Computed values

At the DD-RSH-CAM level, substitutional Ce on the Mo site in 2H-MoTe2 shows a d_min(Ce–Te), q = 0 of 2.93 Å, an off-center displacement of Ce (charge state 0) of 0.03 Å, a d_min(Ce–Te), q = -1 of 2.91 Å, an off-center displacement of Ce (charge state -1) of 0.00 Å, a d_min(Ce–Te), q = -2 of 2.91 Å and an off-center displacement of Ce (charge state -2) of 0.00 Å.